Crystal & Symmetry & Case & Theory & Result \\
\hline
Ta-Pt-Ni compound Ta2Pt9Ni & P4/mmm, no. 123 & neutral Ta_Pt defect (site 1 of 4), supercell of 24 atoms & GAM & density of states within about 0.4 eV of the Fermi level 0.630 states/eV per atom; net spin moment of the cell 0.000 μB; largest spin moment on one atom 0.000 μB \\
Ca2LaCu4Ga2 & C2/m & neutral Ga vacancy, 27-atom cell & PBEsol & density of states within about 0.4 eV of the Fermi level 0.607 states/eV per atom \\